Simulation summary

hexagonal Ni₂SbTe₂ in P6₃/mmc | r2SCAN+rVV10, for the best-conducting or the mean polarisation (remark: above a zero of ε1 at 0.81 eV that is too damped to count) | lowest plasmon energy for the most conductive or the average polarisation: 18.20 eV